formula & space group & system & functional & ΔH$_{sol}$(Co on Si site) [eV] & solution energy of Co on the Si site at saturation [eV] & misfit volume of substitutional cobalt on the silicon sublattice [Å³] & binding energy E$_{bind}$ of the Co–vacancy pair (Co on the Si sublattice) [eV] \\
\hline
C40 tantalum disilicide & P6$_4$22, No. 181 & dilute Co impurity & r2SCAN & 0.86 & 1.73 & 0.6 & -0.31 \\